Calculated properties

DFT-r2SCAN gives Y3CuSnSe7 [P6_3, No. 173] an average volume per atom of 24.5 Å³/atom.
r2SCAN+rVV10 gives TmCoI [P-3m1, No. 164] an E_form of -0.86 eV per atom.